First-principles data

Task: estimate the PET-MAD-S 1.6 (machine-learned potential) result for Ir5InAl4 (P4/mmm).
Answer: bulk modulus 197 GPa

Q: What does DD-RSH-CAM give for Te substituting for Se in LiCuGa2Se4 (I-42m) (2.78% Te)?
A: The calculated largest gap near EF is 1.994 eV and the calculated E_gap (HOMO-LUMO) is 1.994 eV.

Task: estimate the DFT (PBEsol) result for a neutral Co vacancy in NbRuCoNi (Pmmm) (32-atom cell).
Answer: average nearest-neighbor outward relaxation at the defect site -0.015 Å and max. displacement of host atoms 0.071 Å

Task: estimate the optPBE-vdW result for YNi4Sn6(001) surface (I-42m) (film thickness 9.3 Å) (remark: doubtful: it includes the strain energy of another functional's geometry).
Answer: surface energy σ 0.59 J m-2

Q: What does r2SCAN meta-GGA give for Mo3IrPt2 (P2/m)?
A: The closest atom–atom distance is 2.688 Å.

Task: estimate the r2SCAN meta-GGA result for a sheet of VTe4 (P4/nbm) (1 layer) (remark: doubtful).
Answer: spin polarization P close to the Fermi level 30.92 %

Q: What does HSE03 give for Hf3Zr6N(110) surface (Cmc21) (film thickness 8.3 Å)?
A: The electronic density of states near the Fermi level (within about 0.2 eV) is 0.766 states/eV per atom.

Q: What does HSEsol give for ordered YSc0.5Al0.5N2(010) surface (C2/m) (film thickness 4.9 Å)?
A: The calculated minimum direct energy gap is 1.351 eV.

Q: What does DFT (PBEsol) give for ScCu4P2 (R-3m)?
A: The E_f is -0.49 eV/atom.

Task: estimate the r2SCAN meta-GGA result for the (100) surface of RhAgTe4 (P2/m) (5.1 Å film) (remark: doubtful).
Answer: work function φ 4.95 eV

Q: What does TM give for a P dopant on a Se site (site 4 of 6) in ZrSn4S4Se6 (P3m1) (site fraction 1/18) (remark: doubtful: it includes the strain energy of another functional's geometry)?
A: The substitution energy E_sub is 1.91 eV.

Q: What does r2SCAN meta-GGA give for the (101) surface of Sc5CoAg4 (P4/mmm) (9.6 Å film)?
A: The ⟨dNN⟩ is 2.786 Å, the slab thickness d between the centres of the outermost atoms is 9.465 Å and the closest atom–atom distance is 2.474 Å.

Q: What does HISS give for TaMoO4(100) surface (I41md) (film thickness 6.9 Å)?
A: The calculated bandgap is 0.56 eV.

Q: What does r2SCAN meta-GGA give for Al2O3(10-10) surface (P63/mmc) (film thickness 7.8 Å)?
A: The surface energy σ is 1.61 J m-2.
Experiment gives Al2O3 (phase not stated) a mean surface energy of 0.905 J/m² (polycrystal).

Task: estimate the DFT (PBEsol) result for TiRhCu4 (F-43m).
Answer: electronic density of states near the Fermi level (within about 0.4 eV) 0.636 states/eV per atom

Task: estimate the SG4 result for the (110) surface of Pt4Au5 (I4/mmm) (12.1 Å film) (remark: doubtful).
Answer: electronic density of states near the Fermi level (within about 0.2 eV) 0.831 states/eV per atom

Q: What does BEEF-vdW give for the (001) surface of Ag2SbF8 (C2/m) (8.8 Å film)?
A: The VBM depth below vacuum is 7.52 eV.

Q: What does SevenNet-l3i5 (machine-learned potential) give for TaCoNi2 (I-4m2) (remark: without LO-TO splitting)?
A: The highest optical phonon frequency at Γ is 233 1/cm.

Task: estimate the PET-OMat-S (machine-learned potential) result for Ga substituting for B in YB6 (Pm-3m) (1 in 24).
Answer: substitution energy E_sub 3.28 eV

Q: What does r2SCAN+rVV10 give for Li2CrO2F (P-3m1) (remark: not the ground state)?
A: The maximum atom-resolved spin moment is 2.574 μ_B.

Q: What does DFT (PBEsol) give for a Eu dopant on a Sr site in Sr2AgCu3Sb4 (C222) (site fraction 1/6)?
A: The substitution energy E_sub is -0.06 eV.

Task: estimate the r2SCAN meta-GGA result for WP2(100) surface (Cmc21) (film thickness 9.5 Å).
Answer: ⟨dNN⟩ 2.263 Å, slab thickness d between the centres of the outermost atoms 8.182 Å and closest atom–atom distance 2.157 Å

Q: What does r2SCAN meta-GGA give for Rb2Cu2HfTe4 (C222)?
A: The effective mass of electrons is 0.54 m0.

Q: What does r2SCAN meta-GGA give for ThZn4 (I4/mmm)?
A: The electronic density of states near the Fermi level (within about 0.4 eV) is 0.503 states/eV per atom.